CaSrTi2O6 (space group P4mm, No. 99) / PBE (remark: without LO-TO splitting) / ω_max(Γ): 802 cm^-1
VFeC (space group P3m1, No. 156), under uniaxial strain of +0.8% in the [0001] direction / PBEsol / average Poisson strain: -0.207 %
ZnSnO2 (space group I4mm, No. 107) / LDA (VWN) / calculated direct gap Eg,dir: 1.227 eV
Ba2BiSbS6 (space group C2/m, No. 12) / SevenNet-0 (machine-learned potential) / mean atomic volume: 28 A^3/atom